Within r²SCAN+rVV10, a surface Si atom (bonded to 4 O; 2.2 Å below the adsorbate-free surface's top heavy atom) beside reacted RuO4 (turned into CH3O4Ru (with CH3 from the slab, on Si)) on amorphous SiO2 with 4.1 Si-CH3 groups/nm² (0.69 nm⁻² coverage) (remark: one small patch, and a learned potential made the glass; other products may be lower) is found to have a Si-O bond length (min) of 1.60 angstrom and a longest Si-O bond distance of 1.64 angstrom.
Within r²SCAN+rVV10, a Si atom (bonded to 3 O of the surface) of reacted SiH2 (split into Si (on O) and 2 × H (on Al)) on bare (0001) surface of α-Al2O3 (0.73 nm⁻² coverage) (remark: other products may be lower) is found to have a minimum Si–O bond distance to the substrate of 1.80 angstrom, a d_max(Si–O) to the surface of 1.86 angstrom and a Δz above the uppermost heavy atom of the adsorbate-free surface of 1.1 angstrom.